Simulation summary

DFT (r2SCAN) run on Sc4Co2Ru (#166) finished: nearest neighbours (Sc–Co) = 2.66 Å, nearest neighbours (Sc–Ru) = 2.69 Å
r2SCAN+rVV10 run on BaBi2As2 (R-3m) finished: interband ε2 (0.5 eV) = 56, interband ε2 (0.75 eV) = 37, interband ε2 (1 eV) = 19, interband ε2 (1.25 eV) = 11, interband ε2 (1.5 eV) = 11, interband ε2 (2 eV) = 14